Calculated properties

W (Im3̄m), in compression along [111], other stresses relaxed | DFT-r2SCAN (remark: past the first instability in r2SCAN) | distance between the W-W neighbours that the load stretches most (at 30% compressive strain): 2.984 Å
gaseous CH2CHC(O)CHCHCCH, 10 Pa in 100 Pa of N2 | unimolecular rate theory on CCSD(T)//PBE0-D3(BJ) (remark: the same calculation in ωB97M-V missed its lab check on main-group rates; faster routes may be missing) | log10 of an upper bound on the total one-step unimolecular decomposition rate in s⁻¹ (100 °C): -32.0 | log10 of an upper bound on the total one-step unimolecular decomposition rate in s⁻¹ (200 °C): -21.0 | log10 of an upper bound on the total one-step unimolecular decomposition rate in s⁻¹ (300 °C): -13.8 | log10 of an upper bound on the total one-step unimolecular decomposition rate in s⁻¹ (400 °C): -8.7 | temperature at which an upper bound on the total one-step unimolecular decomposition rate reaches 0.01 s⁻¹: 605 °C